Computed values

Within r2SCAN, a neutral Sb-on-In antisite defect (site 7 of 8) in monoclinic In₄P₂AsSb (space group Pm, no. 6) (32-atom cell, chemical potentials of the pure elements) is found to have a formation energy of 2.09 eV. monoclinic Ir₂PtCoGe₂Si₆ (space group Pm, no. 6) was studied in r2SCAN, where its mean separation ⟨d⟩ between cobalt and its 8 closest neighbors equals 2.350 Å and its mean separation ⟨d⟩ between platinum and its 8 closest neighbors equals 2.513 Å. Be substituting for Sb (site 1 of 3) in hexagonal Sb2Te (space group P-3m1) (1 in 24) was studied in r²SCAN+D3(BJ), where its unit-cell parameter a equals 4.259 Å, its c-axis length equals 17.97 Å, its avg. dopant–NN distance (3 neighbors) equals 2.451 Å and its lattice volume change on a per-atom basis equals -1.093 %. tetragonal Cu₄Au₅Ge (space group P4/mmm, no. 123) was studied in PBEsol, where its formation enthalpy equals -0.02 eV per atom.